Simulation summary

When La3Y5Ge3Se5 [#8] is calculated with BEEF-vdW (remark: doubtful: it includes the strain energy of another functional's geometry), the La8Ge3Se5–Y8Ge3Se5 mixing energy (R-3m endmembers as reference) is 36.66 meV per atom.